## α-cristobalite SiO2(101) surface with 4.9 single silanol groups per nm², O atom (in C3H9O3Si; bonded to O and Si; accepting an H bond from O) of the adsorbed product of the step O-SiMe3* + O3 → O-SiMe2(OOOMe)* (earlier: SiMe3(NMe2) binds at O-H and loses NMe2 as HNMe2), coverage = 0.61/nm2
r2SCAN on r2SCAN+rVV10 geometries results
remark: the product may have lower forms
O Bader charge (ground state): -0.80 e